First-principles data

compound	symmetry	case	functional	remark	E_form [eV]
GaAl7As4Sb4	R3m	neutral Al-on-As antisite (site 4 of 4), 48-atom cell, from the pure elements	SOGGA	doubtful: it includes the strain energy of another functional's geometry	3.24
Li2ScMnS4	#10	neutral S vacancy (V_{S}) (next to 3 Li, 2 Mn and 1 Sc), 32-atom supercell, referenced to the pure elements	DFT (PBEsol)	-	1.80
Mg14InSn	P4/mmm	neutral N interstitial, 32-atom cell, from the pure elements	hybrid DFT (HSE06)	doubtful: it includes the strain energy of another functional's geometry	-1.30
BaRh2Si9	#2	neutral Rh vacancy (V_{Rh}) (site 2 of 2), 48-atom supercell, referenced to the pure elements	optB88-vdW	doubtful: it includes the strain energy of another functional's geometry	4.12
Pd2Ni12Ge7	#174	neutral Pd vacancy (V_{Pd}) (site 1 of 2), 42-atom supercell, referenced to the pure elements	r2SCAN+rVV10	-	1.21
MgCu2GeSe4	#121	neutral Cu vacancy (V_{Cu}), 32-atom supercell, referenced to the pure elements	hybrid DFT (HSE06)	doubtful: it includes the strain energy of another functional's geometry	1.34
Sc3ZrSb2	P-4m2	neutral Zr-on-Sb antisite, 24-atom cell, from the pure elements	DFT-LDA	doubtful: it includes the strain energy of another functional's geometry	3.71
RbNiBr3	#194	neutral Ni vacancy (V_{Ni}), 30-atom supercell, referenced to the pure elements	MACE-MPA-0 (machine-learned potential)	not the ground state	0.78